First-principles data

At the vdW-DF-cx level, HfZr3Ag2 in No. 99 shows a formation energy per atom of -0.12 eV per atom. At the PBEsol level, La6AlInC2 in No. 225 shows a transverse wave speed cT in a polycrystalline solid of 2.425 km s⁻¹ and an elastic Debye temperature θD of 266.2 K. At the PBEsol level, Sc2InGaO6 in No. 164 (uniaxial strain ∥ [0001]: -3%) (remark: without LO-TO splitting) shows a highest Γ-point phonon frequency of 673 cm-1. At the r²SCAN level, lanthanum fluoride sulfide in No. 166 shows a frequency of the lowest Γ-point optical mode (negative values denote imaginary frequencies) of 22.12 cm-1, a lattice thermal conductivity at 300 K, averaged over x, y and z of 4.204 W/m·K, an in-plane (⊥ c) lattice thermal conductivity at 300 K of 4.600 W/m·K, a c-axis component of the lattice thermal conductivity tensor at 300 K of 3.413 W/m·K and a κl,avg (300 K, no isotope scattering) of 4.207 W/m·K. According to mBEEF, Ba3CaTe4 in Cmmm (+2% biaxial strain in the (001) plane, other dimensions held) has a theoretical E_gap of 2.32 eV. At the HSE06 level, tetrapalladium sulfide in No. 114 (uniaxial strain ∥ [100]: +3.6%) shows a V/N of 15.0 Å³/atom. According to PET-OMAD-S (machine-learned potential), Be2Zn2Se3Te in No. 160 has a Voigt–Reuss–Hill shear modulus of 31.40 GPa, a Young's modulus (Voigt–Reuss–Hill average) of 80.81 GPa, a second-order elastic constant C11 of 104.6 GPa, a second-order elastic constant C12 of 41.90 GPa, a second-order elastic constant C13 of 36.00 GPa and a second-order elastic constant C33 of 134.1 GPa. At the PET-OMat-S (machine-learned potential) level, Ge5SSe2Te2 in R3m (+2% biaxial strain in the (0001) plane, other dimensions held) (remark: without LO-TO splitting) shows a highest Γ-point phonon frequency of 225 cm-1. At the r²SCAN level, Li2SrSnTe4 in No. 121 (remark: doubtful) shows a mean clamped-ion dielectric constant of 6.719 and an orientationally averaged refractive index in the long-wavelength limit of 2.592. According to PBEsol, TiV2Ga4 in No. 139 has a formation energy per atom of -0.37 eV per atom. According to PET-MAD-S 1.6 (machine-learned potential), Li3AsSe3S in No. 8 (remark: without LO-TO splitting) has a highest Γ-point phonon frequency of 400 cm-1. According to HSE06, InAlSb2 in R3m (-1.5% biaxial strain in the (0001) plane) has a theoretical E_gap of 1.13 eV.